Simulation summary

## amorphous SiO<sub>2</sub> with 4.1 OH per 100 Å² of surface, reaction O-H* + ZnEt2 → O-ZnEt* + C2H6 (ZnEt2 = diethylzinc) at a full inhibitor layer of (dimethylamino)trimethylsilane (bound by SiMe3(NMe2) + H* → SiC3H9* + C2H7N; 2.8 per nm²), 1.45 nm² surface unit cell
r²SCAN+rVV10 results
remark: one patch of a glass that a learned potential made; the slab has a lower form
reacting H-C distance at the transition state: 1.45 Å
reacting Zn-O distance at the transition state: 2.12 Å
reacting O-H distance at the transition state: 1.21 Å
reacting Zn-C distance at the transition state: 2.15 Å